{"formula": "hexagonal dinickel silicide", "case": "crystal structure from r2SCAN", "xc": "r2SCAN + Boltzmann transport with a constant mean free path", "remark": "this method missed its lab check; the lattice has imaginary phonons at 295 K in one or more functionals", "normal Hall coefficient at 295 K (low field along a, negative for n-type conduction) [×10⁻¹⁰ m³/C]": 0.510, "low-field ordinary RH (295 K, H ∥ c) [×10⁻¹⁰ m³/C]": 1.06, "directionally averaged low-field Hall coefficient R0 at T = 295 K [×10⁻¹⁰ m³/C]": 0.695}
{"formula": "reaction of adsorbed N(CH3)2 with adsorbed CH3OH to form adsorbed HN(CH3)2 and CH3O on W(110)", "xc": "optB88-vdW//rev-vdW-DF2", "remark": "not checked against measurements", "ΔE_rxn (species adsorbed separately) [eV]": -0.78}
{"formula": "amorphous oxide with a metal composition of In:Ga:Zn = 3:1:2", "case": "In atom (bonded to 5 O; to 6 O without the defect; 3.42 Å from the defect) at interstitial H (charge +1; as a hydroxyl; nearest metals In at 2.6 Å, In at 2.6 Å, In at 2.7 Å, Ga at 2.8 Å and Ga at 2.9 Å)", "xc": "HSE06 on r2SCAN geometries", "remark": "such values missed their lab check, which had only other elements; a learned potential made the glass", "C_Q(¹¹⁵In) [MHz]": 232}
{"formula": "Cu(111) with adsorbed cyclo-C(O)CH2CHCHCHCHCHCH", "xc": "detailed balance with unit sticking on rev-vdW-DF2", "remark": "this method missed its lab check on binding energies", "log10 of the desorption rate constant in s⁻¹ at 200 °C": 6.2, "log10 of the desorption rate constant in s⁻¹ at 300 °C": 8.3, "log10 of the desorption rate constant in s⁻¹ at 400 °C": 9.7}
{"formula": "monoclinic ZrO2(-111), hydroxylated (4.5 bridging OH per nm²)", "case": "reaction O-H* + Ru(tmm)(CO)3 → O-Ru(CO)3(tmm·H)* (Ru(tmm)(CO)3 = tricarbonyl(trimethylenemethane)ruthenium) at a full inhibitor layer of (dimethylamino)trimethylsilane (bound by SiMe3(NMe2) + H* → SiC3H9* + C2H7N; 3.0 per nm²), supercell area 1.33 nm², p_gas = 10 Pa", "xc": "transition-state theory on HSE06-D3(BJ)//r2SCAN+rVV10", "remark": "not checked against measurements; from a constrained structure, not a true saddle; with estimated vibrations", "log10 of the rate constant from the adsorbed state in s⁻¹ at 250 °C": -27.9}
{"formula": "4H-carborundum", "case": "P_{C}–C_{i} complex, 4H polytype, charge +1, on the C site with 4 Si at 1.89 Å, atom: C with 1 C at 1.48 Å, 2 Si at 1.80 to 1.89 Å and 1 P at 1.87 Å, part of the defect", "xc": "DFT (r2SCAN)", "ground-state partial charge on carbon from Bader analysis [e]": -1.57}
{"formula": "zinc blende Al0.67Sc0.33N with Mg on 6.25% of the cation sites and compensating vacancies on 2.08% of the N sites", "case": "stress-free, one quasi-random Al29Sc16Mg3N47 cell", "xc": "r2SCAN+rVV10", "effective coordination of N atoms": 3.8, "mean interatomic distance from N to its bonded neighbors [angstrom]": 1.952}
{"formula": "amorphous SiBCN with 8 at.% H (Si28B24N54C8H10 model)", "case": "reaction Si-C + H2 → Si-H + H-C of one molecule with one Si-C bond, at one 1.77 Å bond picked for a low transition state and for a low product, with the attacked Si bonded to 2 N and 1 C, and the leaving C to 1 B and 2 Si at angles of 110° and 117° to the bond, with the molecule beside it, before it reacts", "xc": "r2SCAN+rVV10", "remark": "the glass is a bond-switching model", "Bader charge on the attacked Si atom [e]": 2.78, "Bader charge q(C) of the leaving atom [e]": -2.62, "net Bader charge on the reacting molecule's attacking H [e]": -0.02, "net Bader charge on the transferring H [e]": 0.00}
{"formula": "Ge(001)-(2×1):H surface, apart from the reacting sites", "case": "reaction Si2H6(g) → Si2H5* + H* (dissociative adsorption; Si2H5 goes to the Ge atom and H to the Sn atom) at the two atoms of one dimer (bare Ge and bare Sn), 2.56 nm² slab cell", "xc": "rev-vdW-DF2//r2SCAN+rVV10", "remark": "not checked against measurements", "energy of adsorption before reaction, with negative values for bound states [eV]": -0.39, "reaction energy ΔE, separated reactants → product [eV]": -0.98}
{"formula": "wz-AlN with a cation-site La concentration of 33.3%", "case": "(0001) film, -1% biaxial strain, one Al32La16N48 SQS", "xc": "r2SCAN+rVV10", "remark": "not checked against measurements", "√(C33^D/ρ) [km s⁻¹]": 7.12}
{"formula": "amorphous In-Ga-Zn oxide (In:Ga:Zn = 1:4:1)", "case": "Ga atom (neighbours O at 1.81, 1.85, 1.87 and 1.90 Å; nearest metal Ga at 3.19 Å; 6.79 Å from the defect) at an O vacancy holding one H (charge 0; as H on metal; the missing O was bonded to 1 In, 2 Ga and 1 Zn; nearest metals Ga at 1.8 Å, Zn at 2.1 Å, In at 2.3 Å, Ga at 2.5 Å and Ga at 3.5 Å)", "xc": "HSE06 on r2SCAN geometries", "remark": "not checked against measurements; a learned potential made the glass; it may ionize in a larger cell; this method's Ga and In couplings were 30 to 70% too small in two measured radicals; the isotropic part lacks core polarization; this form is never the stable one in HSE06", "a_iso for ⁶⁹Ga [MHz]": 189, "⁶⁹Ga hyperfine tensor eigenvalue closest to zero [MHz]": 185, "intermediate-magnitude principal component of the gallium-69 hyperfine interaction [MHz]": 185, "principal ⁶⁹Ga HFCC (largest in magnitude) [MHz]": 197}
{"formula": "the gas-phase silylation MoOF4 + SiH4 → MoO(SiH3)F3 + HF", "xc": "ωB97X-D3(BJ)", "distance between the newly bonded Mo and Si atoms in the first product [angstrom]": 2.55, "Mo-Si Mayer BO (bond formed, product 1)": 0.92, "charge on Mo in the first product from Hirshfeld population analysis [e]": 0.92, "length of the newly formed H–F bond in the second product [angstrom]": 0.93, "Mayer's bond order for the new hydrogen-fluorine bond in the second-listed product": 0.97}